First-principles data

La₂RuGe (Amm2, orthorhombic)
functional: PBE
volume: 25 Å³/atom

Zn₄P₂Se (I4̄m2, tetragonal)
functional: r2SCAN
volume: 19 Å³/atom

RbIrGe (P4/nmm, tetragonal)
functional: vdW-DF3-opt2
volume: 25 Å³/atom

Hf₂TiCS₂ (R3m, rhombohedral)
functional: r2SCAN
volume: 15 Å³/atom